Simulation summary

Task: estimate the hybrid DFT (HSE06) result for Au_Ag (10-fold site) in Ag3Te2 (P2) (1 in 18).
Answer: density of states within about 0.4 eV of the Fermi level 0.408 states/eV per atom

Q: What does DFT (LDA) give for neutral V_Ag (next to 7 Ag, 2 Au and 3 Pd) in PdAuAg4 (C2/m) (36-atom cell)?
A: The density of states within about 0.4 eV of the Fermi level is 0.283 states/eV per atom.

Q: What does DFT-PBEsol give for TaBi6O12 (R-3) (remark: doubtful: a reported test of magnetic order or of stability may not show what is said of it)?
A: The density of states within about 0.4 eV of the Fermi level is 0.422 states/eV per atom.

Task: estimate the r2SCAN+rVV10 result for Co_Mn in Nb6MnAl (Pm-3) (1 in 4).
Answer: density of states within about 0.4 eV of the Fermi level 0.723 states/eV per atom

Q: What does r2SCAN+SOC give for Se substituting for Te in Sc3PTe (P21/m) (1 in 6)?
A: The density of states within about 0.4 eV of the Fermi level is 0.739 states/eV per atom.

Q: What does DFT (r2SCAN) give for LiMn3Pt4Sn4 (P-43m)?
A: The density of states within about 0.4 eV of the Fermi level is 0.498 states/eV per atom, the spin polarisation near the Fermi level is -14.66 %, the largest spin moment on one atom is 4.179 μB and the energy of mixing from LiPtSn and MnPtSn in the F-43m structure is 1.918 meV/atom.

Task: estimate the r2SCAN+SOC result for Lu substituting for Sc in Sc2Zn3In3 (Pmmm) (1 in 8).
Answer: density of states within about 0.4 eV of the Fermi level 0.445 states/eV per atom

Task: estimate the SOGGA result for neutral Y_i in Y2Au3AgGa4 (P-4m2) (30-atom cell).
Answer: density of states within about 0.4 eV of the Fermi level 0.398 states/eV per atom